Calculated properties

With DFT-r2SCAN, we obtain for an extra O atom in amorphous Ta4N (in one cell, at the highest saddle of the easiest endless path, with nearby atoms Ta 1.99, Ta 2.00, Ta 2.09 Å away) (remark: a learned potential made the glass) an imaginary vibrational frequency of O in the fixed host (lowest of three modes) of 202 cm⁻¹, a ν<sub>2</sub> of O (fixed host, ν<sub>1</sub> ≤ ν<sub>2</sub> ≤ ν<sub>3</sub>) of 473 cm^-1 and an O vibrational frequency (frozen host, highest of three modes) of 553 cm^-1.